{"compound": "BeAgAuGeO₄", "space_group": "I4̄, #82", "method": "SevenNet-0 (machine-learned potential)", "remark": "doubtful: the cell and its end members may not have kept one structure", "energy of mixing from BeAg2GeO4 and BeAu2GeO4 in the I-4 structure [meV/atom]": -4.35}